Calculated properties

| formula | system | theory | remark | result |
|---|---|---|---|---|
| P substituting for Ni at the coincidence interface of Si-terminated NiSi2(111) with N-terminated TiN(111) | one solute atom per 0.88 nm², matched at 7:12 surface cells, rotated by 10.9°, TiN strained by -2.8% and -2.8% | PBEsol | not checked against measurements; an idealized interface, with no sites tried inside the TiN | segregation energy from a substitutional site in bulk NiSi2 (negative if bound) (most stable site) -2.26 eV |
| W substituting for Ni at the Σ5 (210)[001] symmetric tilt grain boundary in fluorite NiSi2 | substituting for Ni 3.0 Å from the boundary plane, one solute atom per 1.30 nm² | r2SCAN | not checked against measurements | segregation energy from a substitutional site in bulk NiSi2 (negative if bound) 0.06 eV |